[r²SCAN] Li2GaScO4 (space group P2/m): average of the 6 shortest interatomic distances from the Li site = 2.177 Å
[r²SCAN] Li2PdO3 (space group C2/m): average of the 6 shortest interatomic distances from the Li site = 2.117 Å